DFT results

Ti2SnO6 (#162) was studied in HSEsol, where its E_form equals -2.74 eV/atom.
Li11Ti24N36 (#10) (compare: mixture) was studied in BEEF-vdW, where its energy of formation ΔE_f at the BEEF-vdW level equals -1.304 eV/atom, its σ(ΔE_f) over the BEEF-vdW ensemble equals 0.214 eV/atom, its ensemble uncertainty of the reaction energy for formation from the competing phases equals 9 meV per atom and its fraction of the ensemble in which it is lower in energy than the mixture of competing phases equals 0.00 %.
Within RPA, on RPBE's structures, the (001) surface of TiPt5Si (P4/mmm) (sites: 1) is found to have an O adsorption energy (RPA) of 0.55 eV, a ΔE_ads of CO at the RPA level of -0.86 eV and an adsorption energy difference (O minus CO) in the random phase approximation of 1.42 eV.
Within r2SCAN, MgPd2Ga (P4/mmm) is found to have a G-modulus of 34 GPa and a Young modulus of 94 GPa.
Within r2SCAN+rVV10, a hydrogen interstitial (H(i)) in Lu2NiSb2 (#122) is found to have an E_bind (single H interstitial) of -0.61 eV, a change in cell volume induced by one extra hydrogen atom of 1.9 Å3 and a net spin moment change of the simulation cell after inserting one hydrogen atom of 0.00 μB.
W8Mo5Te26 (#40) was studied in r2SCAN+rVV10, where its net spin moment equals 0.00 μB per atom.
Within r2SCANh, Ag11Hg6InGe6S24 (#1) is found to have a volume of 23.4 Å^3/atom.
Within r2SCAN+U, Mn3Al2Si3O12 (#230) is found to have a bulk modulus K of 179 GPa. In experiments on it, the bulk modulus is 178.8 GPa (spessartite, garnet, single crystal, 298 K, adiabatic, 95 mol% spessartite).
Sr2CaF6 (#151) was studied in HSE06, where its calculated band gap equals 9.16 eV.
Within r2SCAN, the (111) surface of CoPt (Cmcm) is found to have a vacuum work function of 5.10 eV.
Within r2SCAN+rVV10, Mg2In3As3Te2 (Imm2) is found to have a bulk modulus K of 50 GPa.
Within r2SCAN, MnSn (P6/mmm) is found to have a G-modulus of 48 GPa and a Young modulus of 115 GPa.
the (100) HfTa3Ni2 surface (#42) (treated as non-magnetic) was studied in r2SCAN, where its surface energy γ equals 2.71 J/m2.
Within DD-RSH-CAM with spin-orbit coupling, NaLaTi2O6 (R32) is found to have a calculated lowest direct band-to-band transition energy minus band gap in DD-RSH-CAM of 0.09 eV.
Within r2SCAN, the (30-2) Ni5Pd7 surface (#12) is found to have a surface energy γ of 1.62 J/m2.
Within r2SCAN, Sc4Hf3Zr2C6N2HF (R3m) is found to have a calculated band gap of 0.00 eV.
Cr2Mo3O12 (#60) was studied in r2SCAN, where its crystallographic density D_x equals 4.35 g/cm^3, its energy above the lowest-energy combination of other phases equals 45 meV per atom and its atomisation energy per atom equals 5.57 eV/atom.
AgCu2TaTe2S2 (#119) was studied in r2SCAN, where its volume equals 25.9 Å^3/atom.
Within r2SCAN, Cu5Ta4O12 (C2/m) (remark: the magnetic order is undecided) is found to have a net spin moment of 0.05 μB per atom.
Within r2SCAN with the RPA's correction, a neutral Pd vacancy in SrPd3Be2 (P6/mmm) is found to have a Pd vacancy formation energy with RPA correction of 2.60 eV.
Within r2SCAN, La2Th6PaS10 (#12) is found to have a net spin moment of 0.00 μB per atom.
the (01-12) ThTaN3 surface (#161) was studied in r2SCAN, where its surface energy γ equals 1.71 J/m2.
LiGdAg15Al7B8O32 (#1) was studied in r2SCAN (remark: the magnetic order is undecided), where its net spin moment equals 0.11 μB per atom.
Mg17V6O32 (#166) was studied in HSE06, where its calculated band gap equals 4.02 eV.